Simulation summary

formula & case & method & remark & log10 of the uptake rate on Mo(110) over that on Si2N2O (250 °C) & log10 of the uptake rate on Mo(110) over that on Si2N2O (400 °C) & log10 of the uptake rate on Mo(110) over that on Si2N2O (550 °C) \\
\hline
bare Mo(110) versus amorphous Si2N2O with 1.7 NH2, 3.4 OH and 3.4 NH per nm² & initial uptake of MoO2Cl2 after the inhibitor (dimethylamino)trimethylsilane (100 Pa; a layer with a one-molecule gap in each cell wherever it stays), precursor at 10 Pa & transition-state theory on rev-vdW-DF2//r2SCAN+rVV10 (no better than guessing on published processes) & this method missed its lab check on sticking probabilities; first steps on ideal surfaces, not a film's selectivity; one patch of a glass that a learned potential made; the slab has a lower form; this approach missed its lab check on selectivity; uptake on Mo(110) may be too high & 1.5 & 2.4 & 3.0 \\